## TlMgGaI2Br4 (space group C2)
AM05 results
computed smallest direct gap: 1.958 eV

## In4Al2AsPSb4 (space group C2)
SevenNet-0+D3(BJ) (machine-learned potential) results
atomic volume: 30 Å^3/atom

## TiPd2Sb (space group P4/mmm)
MS-B86bl results
ΔEf: -0.6 eV/atom

## CsMgCuSe2 (space group Cmme)
r²SCAN+SOC results
atomic volume: 29 Å^3/atom